First-principles data

When interfacial Co in the Ir(111)/N-TaN(0001) coincidence interface (N-terminated TaN, WC structure type) (A = 1.02 nm² per solute, coincidence lattice of 16:13 surface meshes, azimuthal rotation 13.9°, TaN strained by 2.7% and 2.7%) is calculated with DFT (r2SCAN) (remark: this method missed its lab check; an idealized interface, with no sites tried inside the TaN; the fracture surfaces are metastable), the Rice-Wang change in work of separation per solute atom, solute on the Ir fracture surface (negative if embrittling) is -0.98 eV and the ΔW_sep (solute on the Ir fracture surface) is -0.15 J/m².
We ran RPBE on interfacial Cr in the Mo(110)/Ta-TaN(0001) coincidence interface (Ta-terminated TaN, WC structure type) (A = 1.05 nm² per solute, coincidence lattice of 15:14 surface meshes, azimuthal rotation 0.4°, TaN strained by 1.4% and -0.7%) (remark: the same calculation in r2SCAN missed its lab check; an idealized interface, with no sites tried inside the TaN) and found that its Rice-Wang change in work of separation per solute atom, solute on the Mo fracture surface (negative if embrittling) is -0.01 eV.
When Mn substituting for Cu at the coincidence interface of Al-terminated θ-CuAl2(001) with Ti(0001) (one impurity atom per 1.08 nm², near-coincidence match of 3:15 surface cells, in-plane rotation 15°, misfit accommodated by straining the titanium 0.1% and -3.6%) is calculated with DFT (r2SCAN) (remark: this method missed its lab check; an idealized interface, with no sites tried inside the Ti; the partner has distorted; the host has moments that may be an artifact; the interface was relaxed in a higher electronic state; the conductor would break within itself first; the fracture surfaces are metastable), the Rice-Wang strengthening energy per solute atom (positive = strengthening, negative = embrittling), solute remaining on the CuAl₂ surface is 0.15 eV and the change in work of separation per unit area, solute on the CuAl₂ fracture surface is 0.02 J/m².
When Co substituting for Si at the (131) twin boundary in C54 TiSi2 (one solute atom per 0.73 nm², with a the shortest axis and c the longest) is calculated with DFT (r2SCAN) (remark: not checked against measurements), the solute-induced change in the work of separation per solute atom in the Rice-Wang model, solute staying where cleavage leaves it (negative = embrittling) is 0.50 eV, the ΔW_sep per unit area, no solute redistribution after cleavage is 0.11 J/m² and the as-cleaved fracture-surface segregation energy relative to substitutional solute in bulk TiSi₂ (negative = attractive) is -0.72 eV.
We ran DFT-PBEsol on Co at the coincidence interface of Cu(111) with Mo(110) (one solute atom per 1.11 nm², matched at 10:8 surface cells, rotated by 5.3°, Mo strained by 0.3% and -1.7%) (remark: the same calculation in r2SCAN missed its lab check; an idealized interface, with no sites tried inside the Mo; the conductor would break within itself first) and found that its Rice-Wang change in work of separation per solute atom, solute on the Mo fracture surface (negative if embrittling) is 0.39 eV.
We ran DFT (r2SCAN) on Zn substituting for Cu at the Σ5 (310)[001] symmetric tilt grain boundary in θ-CuAl2 (one solute atom per 0.91 nm²) (remark: not checked against measurements) and found that its Rice-Wang change in work of separation per solute atom, solute at its most stable site on either fracture surface (negative if embrittling) is -0.67 eV, its change in ideal work of separation per area, solute in its most stable free-surface site on either side is -0.12 J/m² and its solute segregation energy to the free surface of CuAl₂, substitutional bulk reference, most favourable site on either fracture surface (negative favours segregation) is -0.69 eV.
When Sb in place of Si at the coincidence-lattice heterointerface of C54 TiSi₂(001) and a graphene bilayer (one solute atom every 0.59 nm², surface cells coinciding 1:4, rotation angle 0.1°, graphene strained -2.8%/-3.4%, a-shortest, c-longest axis setting) is calculated with RPBE+D4 (remark: the same calculation in r2SCAN missed its lab check; an idealized interface, with no sites tried inside the graphene; the fracture surfaces are metastable), the Rice–Wang ΔW_sep per solute atom (solute on the graphene fracture surface, < 0 if embrittling) is 4.55 eV.
We ran DFT-PBEsol on an atom of zirconium in place of silicon at the coincidence boundary between Si-terminated (111) CoSi₂ and Ta-terminated (0001) TaN of the WC structure type (A = 0.86 nm² per solute, coincidence lattice of 7:12 surface meshes, azimuthal rotation 10.9°, TaN strained by -2.2% and -2.2%) (remark: the same calculation in r2SCAN missed its lab check; an idealized interface, with no sites tried inside the TaN; the conductor would break within itself first) and found that its Rice-Wang strengthening energy per solute atom (positive = strengthening, negative = embrittling), solute remaining on the CoSi₂ surface is 0.51 eV.
When tin at the coincidence interface joining Ru(0001) to a graphene bilayer (1 solute atom/0.82 nm², supercell matching 13:16 surface cells, rotation θ = 13.9°, ε(graphene) = -1%, -1%) is calculated with RPBE+D4 (remark: the same calculation in r2SCAN missed its lab check; an idealized interface, with no sites tried inside the graphene; its dispersion energy is unsure; its electronic state is unsure), the Rice–Wang ΔW_sep per solute atom (solute on the graphene fracture surface, < 0 if embrittling) is 3.84 eV.
We ran DFT-PBEsol on P substituting for Ir at the Σ3 (111)[1-10] symmetric tilt grain boundary in CsCl-type IrAl (one solute atom per 0.62 nm²) (remark: not checked against measurements; the fracture surfaces are metastable) and found that its solute-induced change in the work of separation per solute atom in the Rice-Wang model, solute staying where cleavage leaves it (negative = embrittling) is -1.78 eV.
We ran DFT (r2SCAN) on interfacial Cl at coincident W(001)/TiN(001) (A = 0.80 nm² per solute, coincidence lattice of 8:9 surface meshes, azimuthal rotation 45°, TiN strained by -0.2% and -0.2%) (remark: this method missed its lab check; an idealized interface, with no sites tried inside the TiN; a lower, rearranged form isn't counted) and found that its Rice-Wang change in work of separation per solute atom, solute on the W fracture surface (negative if embrittling) is -3.83 eV and its ΔW_sep (solute on the W fracture surface) is -0.76 J/m².
We ran DFT (r2SCAN) on Ru substituting for Co at the coincidence interface of Si-terminated CoSi2(111) with Si-terminated 3C-SiC(111) (one solute atom per 1.10 nm², matched at 9:13 surface cells, rotated by 13.9°, SiC strained by 1.5% and 1.5%) (remark: this method missed its lab check; an idealized interface, with no sites tried inside the SiC; includes a transfer of charge that parted faces wouldn't have) and found that its Rice-Wang strengthening energy per solute atom (positive = strengthening, negative = embrittling), solute remaining on the SiC surface is 1.74 eV and its change in work of separation per unit area, solute on the SiC fracture surface is 0.25 J/m².
We ran DFT (r2SCAN) on Al substituting for Si at the coincidence interface of tetragonal MoSi2(110) with β-Si3N4(0001) (one solute atom per 0.53 nm², matched at 3:1 surface cells, rotated by 29.9°, Si3N4 strained by 3.1% and 2.8%) (remark: this method missed its lab check; an idealized interface, with no sites tried inside the Si3N4; the fracture surfaces are metastable) and found that its Rice-Wang strengthening energy per solute atom (positive = strengthening, negative = embrittling), solute remaining on the MoSi₂ surface is -0.13 eV and its change in work of separation per unit area, solute on the MoSi₂ fracture surface is -0.04 J/m².
We ran DFT (r2SCAN) on Mn on the Si site at the Σ11 (113)[11̄0] symmetric tilt grain boundary in fluorite NiSi₂ (area per solute atom of 0.72 nm²) (remark: not checked against measurements; the cut leaves faces that lie above the crystal's plain ones) and found that its solute-induced change in the work of separation per solute atom in the Rice-Wang model, solute staying where cleavage leaves it (negative = embrittling) is 1.52 eV, its ΔW_sep per unit area, no solute redistribution after cleavage is 0.34 J/m² and its as-cleaved fracture-surface segregation energy relative to substitutional solute in bulk NiSi₂ (negative = attractive) is 1.09 eV.
We ran DFT-PBEsol on Co at the coincidence-site interface joining Mo(110) to TiN(001) (A = 0.84 nm² per solute, coincidence lattice of 12:10 surface meshes, azimuthal rotation 26.2°, TiN strained by -1.9% and -4.1%) (remark: the same calculation in r2SCAN missed its lab check; an idealized interface, with no sites tried inside the TiN; the fracture surfaces are metastable) and found that its Rice-Wang strengthening energy per solute atom (positive = strengthening, negative = embrittling), solute remaining on the TiN surface is 4.10 eV.
We ran DFT (r2SCAN) on substitutional Mn on Ru sites at the RuAl(110)/3C-SiC(111) interface (Si-terminated SiC) (A = 1.64 nm² per solute, coincidence lattice of 13:20 surface meshes, azimuthal rotation 16.1°, SiC strained by 0.8% and -1.3%) (remark: this method missed its lab check; an idealized interface, with no sites tried inside the SiC) and found that its Rice-Wang strengthening energy per solute atom (positive = strengthening, negative = embrittling), solute remaining on the RuAl surface is -0.41 eV and its change in work of separation per unit area, solute on the RuAl fracture surface is -0.04 J/m².
We ran DFT (r2SCAN) on Pt at the coincidence interface of Cu(111) with Ti-terminated TiN(111) (one solute atom per 0.66 nm², matched at 4:3 surface cells, rotated by 30°, TiN strained by -2.4% and -2.4%) (remark: this method missed its lab check; an idealized interface, with no sites tried inside the TiN; the conductor would break within itself first) and found that its Rice-Wang change in work of separation per solute atom, solute on the Cu fracture surface (negative if embrittling) is 0.32 eV and its ΔW_sep (solute on the Cu fracture surface) is 0.08 J/m².
We ran rev-vdW-DF2 on palladium at the coincidence interface joining Cu(111) to a graphene bilayer (1 solute atom/0.66 nm², supercell matching 12:13 surface cells, rotation θ = 16.1°, ε(graphene) = -1.5%, -1.5%) (remark: the same calculation in r2SCAN missed its lab check; an idealized interface, with no sites tried inside the graphene) and found that its Rice–Wang ΔW_sep per solute atom (solute on the graphene fracture surface, < 0 if embrittling) is 3.21 eV.
We ran DFT-PBEsol on Ru_W at the (114)[11̄0] symmetric tilt grain boundary in C11b WSi₂ (area per solute atom of 0.82 nm²) (remark: not checked against measurements) and found that its Rice-Wang change in work of separation per solute atom, solute at its most stable site on either fracture surface (negative if embrittling) is -0.26 eV.
We ran DFT (r2SCAN) on Mn at the coincidence interface of Rh(111) with bcc Ta(110) (one solute atom per 0.75 nm², matched at 6:5 surface cells, rotated by 19.5°, Ta strained by -0.4% and -2.4%) (remark: this method missed its lab check; an idealized interface, with no sites tried inside the Ta; the host has moments that may be an artifact; the conductor would break within itself first) and found that its Rice-Wang change in work of separation per solute atom, solute on the Ta fracture surface (negative if embrittling) is 0.99 eV and its ΔW_sep (solute on the Ta fracture surface) is 0.21 J/m².
We ran DFT-PBEsol on interstitial B at the coincidence interface of tetragonal MoSi2(110) with bcc Ta(110) (one solute atom per 1.06 nm², matched at 3:7 surface cells, rotated by 24.7°, Ta strained by 1.4% and -3.1%) (remark: the same calculation in r2SCAN missed its lab check; an idealized interface, with no sites tried inside the Ta; the conductor would break within itself first) and found that its Rice-Wang strengthening energy per solute atom (positive = strengthening, negative = embrittling), solute remaining on the MoSi₂ surface is 0.81 eV.
When Re at the coincidence interface of Mo(110) with Ti(0001) (one solute atom per 1.05 nm², matched at 15:14 surface cells, rotated by 0.4°, Ti strained by 1.4% and -0.6%) is calculated with DFT-PBEsol (remark: the same calculation in r2SCAN missed its lab check; an idealized interface, with no sites tried inside the Ti; the partner has distorted; a lower, rearranged form isn't counted; may depend strongly on the coverage), the Rice-Wang change in work of separation per solute atom, solute on the Ti fracture surface (negative if embrittling) is 2.03 eV.
When Bi at the Σ5 (001) twist grain boundary in bcc Mo (area per solute atom of 0.99 nm²) is calculated with DFT-PBEsol (remark: only its sign in r2SCAN was checked against measurements), the solute-induced change in the work of separation per solute atom in the Rice-Wang model, solute staying where cleavage leaves it (negative = embrittling) is -2.38 eV.
When RhAl (CsCl prototype), Σ5 (310)[001] symmetric tilt GB, Zr on Al site (area per solute atom of 0.84 nm²) is calculated with DFT (r2SCAN) (remark: not checked against measurements), the Rice-Wang change in work of separation per solute atom, solute at its most stable site on either fracture surface (negative if embrittling) is 0.15 eV, the change in ideal work of separation per area, solute in its most stable free-surface site on either side is 0.03 J/m² and the solute segregation energy to the free surface of RhAl, substitutional bulk reference, most favourable site on either fracture surface (negative favours segregation) is -1.05 eV.
When substitutional Sb on an Si site at the coincidence interface between tetragonal MoSi₂(110) and Ti(0001) (one impurity atom per 0.71 nm², near-coincidence match of 4:9 surface cells, in-plane rotation 0.1°, misfit accommodated by straining the titanium 2.8% and 2.5%) is calculated with DFT-PBEsol (remark: the same calculation in r2SCAN missed its lab check; an idealized interface, with no sites tried inside the Ti; a lower structure may exist; a lower, rearranged form isn't counted; the conductor would break within itself first), the Rice-Wang strengthening energy per solute atom (positive = strengthening, negative = embrittling), solute remaining on the MoSi₂ surface is -1.26 eV.
When Si substituted for Al at the metastable coincidence heterointerface between Al-terminated (001)-oriented θ-CuAl₂ and N-terminated (0001)-oriented WC-prototype TaN (A = 1.08 nm² per solute, coincidence lattice of 3:15 surface meshes, azimuthal rotation 15°, TaN strained by 0.1% and -3.7%) is calculated with RPBE (remark: the same calculation in r2SCAN missed its lab check; an idealized interface, with no sites tried inside the TaN; the clean interface may be only metastable; a lower structure may exist; the fracture surfaces are metastable; a lower, rearranged form isn't counted; the conductor would break within itself first), the Rice-Wang strengthening energy per solute atom (positive = strengthening, negative = embrittling), solute remaining on the CuAl₂ surface is -0.08 eV.
When Zn at the Ir(111)‖3C-SiC(111) coincidence interface, SiC being Si-terminated (A = 0.77 nm² per solute, coincidence lattice of 4:3 surface meshes, azimuthal rotation 30°, SiC strained by 1.9% and 1.9%) is calculated with RPBE (remark: the same calculation in r2SCAN missed its lab check; an idealized interface, with no sites tried inside the SiC; the conductor would break within itself first), the Rice-Wang change in work of separation per solute atom, solute on the Ir fracture surface (negative if embrittling) is -0.16 eV.
When Sb_Si at the metastable coincidence interface of tetragonal MoSi₂(110) with O-terminated α-quartz SiO₂(0001) (A = 1.59 nm² per solute, coincidence lattice of 9:7 surface meshes, azimuthal rotation 19°, SiO₂ strained by 4.4% and 4%) is calculated with DFT (r2SCAN) (remark: this method missed its lab check; an idealized interface, with no sites tried inside the SiO2; the partner has distorted; the clean interface may be only metastable; the host has moments that may be an artifact; the conductor would break within itself first; the fracture surfaces are metastable; the bare oxygen-rich face may have a lower form), the Rice-Wang strengthening energy per solute atom (positive = strengthening, negative = embrittling), solute remaining on the MoSi₂ surface is -1.62 eV and the change in work of separation per unit area, solute on the MoSi₂ fracture surface is -0.16 J/m².
We ran DFT (r2SCAN) on Li at the fcc Cu Σ5 (310)[001] symmetric tilt GB (area per solute atom of 0.81 nm²) (remark: only its sign was checked against measurements) and found that its solute-induced change in the work of separation per solute atom in the Rice-Wang model, solute staying where cleavage leaves it (negative = embrittling) is -0.18 eV and its ΔW_sep per unit area, no solute redistribution after cleavage is -0.04 J/m².
When the C interstitial at the Si-terminated NiSi₂(111)–N-terminated TiN(111) coincidence interphase boundary (A = 0.88 nm² per solute, coincidence lattice of 7:12 surface meshes, azimuthal rotation 10.9°, TiN strained by -2.8% and -2.8%) is calculated with DFT (r2SCAN) (remark: this method missed its lab check; an idealized interface, with no sites tried inside the TiN; the conductor would break within itself first; the fracture surfaces are metastable), the Rice-Wang strengthening energy per solute atom (positive = strengthening, negative = embrittling), solute remaining on the NiSi₂ surface is -0.31 eV and the change in work of separation per unit area, solute on the NiSi₂ fracture surface is -0.06 J/m².
We ran DFT-PBEsol on Ta segregant at the N-terminated Rh(111)/TiN(111) coincidence interface (A = 1.00 nm² per solute, coincidence lattice of 16:13 surface meshes, azimuthal rotation 13.9°, TiN strained by -0.4% and -0.4%) (remark: the same calculation in r2SCAN missed its lab check; an idealized interface, with no sites tried inside the TiN) and found that its Rice-Wang change in work of separation per solute atom, solute on the Rh fracture surface (negative if embrittling) is 0.90 eV.
When interfacial Ar in the Cu(111)/bcc-Ta(110) coincidence-lattice supercell (one impurity atom per 0.78 nm², near-coincidence match of 14:10 surface cells, in-plane rotation 10.2°, misfit accommodated by straining the tantalum 3.1% and -2.7%) is calculated with DFT (r2SCAN) (remark: this method missed its lab check; an idealized interface, with no sites tried inside the Ta; the conductor would break within itself first), the Rice-Wang change in work of separation per solute atom, solute on the Cu fracture surface (negative if embrittling) is -5.50 eV and the ΔW_sep (solute on the Cu fracture surface) is -1.14 J/m².